Calculated properties

Crystal; Space group; Theory; Result
orthorhombic Y2B3C2; Cmmm; r2SCAN; incompressibility 155 GPa
HgZn2S3; Cc; HSE06; calculated smallest direct gap 2.15 eV